Computed values

CeNiCu in Pnma by r²SCAN → volume 17.1 Å³/atom